Simulation summary

r2SCAN gives Tl3SeO4F in I4/mcm (+2.4% uniaxial strain along [001], other dimensions held) a conduction-band effective mass of 0.51 mₑ.
MEAM (force field) predicts that MnFe in Pm-3m has an energy relative to the CuPt-type phase of -6.18 meV atom⁻¹.
LDA predicts that UCo2In in Fm-3m has a formation energy per atom of 0.02 eV per atom.
r2SCAN predicts that KReBr6 in R-3 (-3% biaxial strain in the (0001) plane) has a (0001) out-of-plane strain of 2.664 %.
HSE06 predicts that ordered Sn0.5Ge0.5Se0.5Te0.5 in R3m has a computed min. direct gap of 0.573 eV.
HSE06 gives ordered Ge0.25Si0.75 in P-4m2 a computed min. direct gap of 1.218 eV.
r2SCAN predicts that CuPt-ordered GaP0.5As0.5 in R3m has a length of lattice vector a of 3.929 Å, a unit-cell parameter c of 19.25 Å, a ρ of 4.748 g/cc, a mean nearest-neighbour (NN) spacing of 2.384 Å, a d_min(As–first shell) of 2.423 Å and a longest As–neighbour distance in the first coordination sphere of 2.451 Å.
PBEsol predicts that MgNiGaO4 in Imma has a density of states N(E) averaged over approximately EF ± 0.4 eV of 0.243 states/eV per atom, a spin polarization near the Fermi level of 60.19 % and a largest local spin magnetic moment μ_spin of 0.726 μB.
CHGNet 0.3.0 (machine-learned potential) predicts that CuAuLi8 in I41/a (+1% biaxial strain in the (001) plane) has an average volume per atom of 16.3 Å^3/atom.
PET-OMat-S (machine-learned potential) predicts that Ta5W4 in P-3m1 has a formation energy per atom of -0.09 eV per atom.
MACE-MPA-0 (machine-learned potential) predicts that Hf4Zr2CoBi2 in Amm2 has a formation energy per atom of -0.33 eV per atom.
r2SCAN predicts that Ta2WN3 in P3 (-4.5% biaxial strain in the (0001) plane) has a length of lattice vector a of 4.954 Å, a unit-cell parameter c of 5.997 Å, a ρ of 15.31 g/cc, a mean nearest-neighbour (NN) spacing of 2.019 Å, a d_min(N–first shell) of 1.947 Å and a longest N–neighbour distance in the first coordination sphere of 2.152 Å.
PET-OMAD-S (machine-learned potential) gives ordered SrMgSn0.25Ge0.75 in Pm an isotropic shear modulus μ (Hill approximation) of 30.30 GPa, an E_Hill of 72.28 GPa, a Poisson's ratio from the Hill-averaged bulk and shear moduli of 0.193, an aggregate compressional wave velocity VP of 4.371 km s⁻¹, a transverse acoustic velocity vT in polycrystalline form of 2.697 km s⁻¹ and a θD from the mean sound velocity of 298.8 K.
r²SCAN+D4 gives C8H8N2O2 in C2/c (remark: doubtful) a hole effective mass (harmonic mean over directions) of 3.526 mₑ.
rev-vdW-DF2 gives Zr2HfS4Se2 in Cm a formation energy per atom of -1.60 eV per atom.
PBEsol gives MnAgCuAl in F-43m (-2% biaxial strain in the (001) plane) a net magnetization of 0.90 μB/atom.
optB86b-vdW predicts that C10H2Cl2O2S2 in P21/c (at 6 GPa) has a computed VBM–CBM gap of 0.25 eV.
SCAN predicts that BaSrRhGe in R3m has a density of states N(E) averaged over approximately EF ± 0.2 eV of 0.988 states/eV per atom.
HSE06+D3 predicts that SiClF3 in Cmc21 (at 3 GPa) has a conduction-band effective mass of 0.54 mₑ.
r²SCAN-L gives BaAsTe2F in C2/m (remark: doubtful: the gap is so narrow that the bands may be inverted) a conduction-band effective mass of 0.09 mₑ.
HSE06 predicts that ZrPt2Cu in I4/mmm has a computed VBM–CBM gap of 0.00 eV.
PBEsol predicts that MAX-phase Ta2GaC (at 16 GPa) has an average volume per atom of 13.1 Å^3/atom.
PET-OMAD-S (machine-learned potential) predicts that HfNb2Si2C5 in R3m (-4.5% biaxial strain in the (0001) plane) has an average volume per atom of 12.1 Å^3/atom.
v2-sregTM gives TaWMo2Si2Ge6 in Imm2 a density of states N(E) averaged over approximately EF ± 0.4 eV of 0.291 states/eV per atom.
MACE-MPA-0 (machine-learned potential) gives FePd3Au in Cmcm a minimum optical phonon frequency ω_min at the Γ point (imaginary modes negative) of 74.40 cm⁻¹.
r2SCAN predicts that Cs3NbO4 in Imm2 (-1.5% biaxial strain in the (001) plane) has a conduction-band effective mass of 0.55 mₑ.
LDA predicts that FeCo9Ni2 in P3m1 has a net magnetization of 1.44 μB/atom.
PET-OMAD-S (machine-learned potential) predicts that CaPbTe2 in P4/mmm has an average volume per atom of 32.5 Å^3/atom.
HSE06 predicts that Sc2In3AlN6 in P3m1 (+3.6% biaxial strain in the (0001) plane) has a computed min. direct gap of 2.327 eV, a strain energy Es of 40.87 meV atom⁻¹ and a direction-averaged in-plane stress σip (positive for tension) of 15.31 GPa.
r²SCAN+rVV10 predicts that C34H44 in P-1 (at 4.5 GPa) (remark: doubtful) has a hole effective mass (harmonic mean over directions) of 3.240 mₑ.
TPSS predicts that In3GaAl2As6 in Cm has a formation energy per atom of -0.31 eV per atom.
HSE06 gives TiS in P-6m2 (+1.6% biaxial strain in the (11-20) plane) a density of states N(E) averaged over approximately EF ± 0.2 eV of 0.093 states/eV per atom.